We ran HSE06 on Rb₃Ce₂AcSe₆ (No. 12) and found that its calculated band-gap energy is 3.11 eV.